First-principles data

Q: What does LAK with a full core hole on r2SCAN geometries give for an O atom (neighbours Ga at 1.83 Å (which has 4 O), Zn at 1.98 Å (5 O), In at 2.04 Å (5 O)) in amorphous-phase InGaZnO4 (defect-free, quenched sample 3, 1 eV broadening, energy scale calibrated to ZnO's measured peak) (remark: such values missed their lab check; a learned potential made the glass)?
A: The O K-edge onset energy (σ = 0.25 Mb) is 531.64 eV, the O K-edge absorption centroid position in the 528–548 eV window is 538.45 eV, the X-ray absorption peak energy E_p (O K edge, 1st of 5 peaks) is 535.0 eV, the hν at the 2nd of 5 O K-edge absorption maxima is 538.2 eV, the E_peak (O K-edge absorption, peak 3 of 5) is 541.3 eV and the energy position of peak 4 of 5 in the O K-edge X-ray absorption near-edge structure is 544.2 eV.